compound	space group	functional	bulk elastic modulus [GPa]
Ni₃Ag₂PtCu₉	Cm, monoclinic	EAM (force field)	122
Mg₂CoAs₂O₈	P1̄, triclinic	PET-OMat-S (machine-learned potential)	69